First-principles data

Cu2HgSiTe2S2 (C2); strained cells' stresses (r²SCAN); AMSET input longitudinal modulus: 99 GPa
CrTi4N5 (I4/m); r²SCAN; largest local moment: 2.24 μ_B; saturation magnetisation μ_0M_s: 0.00 T; absolute spin polarisation at the Fermi level: 0.00 %; min(E_non-FM) − EFM: -20 meV per magnetic atom
tetragonal GdAgTe2 (No. 113); r²SCAN, with PBEsol's ε∞; highest zone-centre vibrational frequency including the LO shift: 160 1/cm; static birefringence Δn(0): 0.127
Sc4Zn (C2/m); GGA-PBEsol; atomic volume: 21.6 Å³ per atom
trigonal YAg3Se3 (No. 162); HSE; ΔEf: -0.87 eV atom⁻¹
Sr2ScNbO6 (P21/c); r²SCAN; κL along the highest-κ direction at 300 K (r2SCAN, BTE): 3.31 W/(m K)
rhombohedral ScAl2CON (No. 166); HSE; ΔEf: -1.72 eV atom⁻¹
wurtzite-derived ZnSiN2; HSE; lattice thermal conductivity κa at 300 K (Boltzmann transport, HSE06 hybrid functional): 50.81 W/(m K); b-axis lattice thermal conductivity at 300 K (HSE06, phonon BTE): 55.36 W/(m K); c-axis κl at T = 300 K obtained by solving the BTE at the HSE06 level: 60.38 W/(m K); κ-weighted median phonon MFP (HSE06, BTE, 300 K): 715.1 nm; isotropic average of κl at 300 K in the absence of isotopic disorder (HSE06 Boltzmann transport calculation): 57.42 W/(m K); HSE06-BTE ratio of four-phonon to total scattering for heat-conducting modes at T = 300 K: 3.3 %
monoclinic Ti2NbC (No. 12); r²SCAN; B0: 158 GPa
RbNaTe (P4/nmm); HSE06+D3; magnetic moment per atom: 0.00 μB per atom
Cu2Ga2TeS3 (C2), gap: HSE06, wavelength: 589, thickness: 500; r²SCAN+rVV10; calculated Kane energy parameter of the lowest vertical band-to-band transition: 1.71 eV
tetragonal SrMoO4; r²SCAN+rVV10; energy separation to the next conduction band at the CBM: 0.30 eV; minimum energy spacing between the highest and second-highest valence bands near the band edge: 0.00 eV; hole effective mass in the lightest direction: 2.50 m0; highest hole effective mass in any crystal direction: 13.29 m0; absolute VBM offset between spin channels: 0.00 eV; separation ΔE between the top valence band and the next lower band at the hole band edge: 0.00 eV
trigonal Pd2In3 (No. 164); r²SCAN; λ⟨ω²⟩: 42.4 meV²; ω_log (r2SCAN, with any SOC correction): 11.3 meV
Cd2Pd3O8 (C2/m); r²SCAN+U; Γ_4ph/Γ_total of heat-carrying phonons at 300 K (r2SCAN+U, BTE): 5.5 %
orthorhombic Ca3AlSb3 (No. 62); r²SCAN+rVV10; ρ: 4.15 g cm⁻³; decomposition energy ΔEd (compound minus competing phases): -13 meV/atom; E_coh: 3.70 eV atom⁻¹ [expt.: density 4.14 g/cm³ (theoretical density from unit cell)]
tau-boride Ti3Co20B6; r²SCAN; ρ: 8.05 g cm⁻³; decomposition energy ΔEd (compound minus competing phases): 77 meV/atom; E_coh: 5.29 eV atom⁻¹; D(EF): 0.58 per eV per atom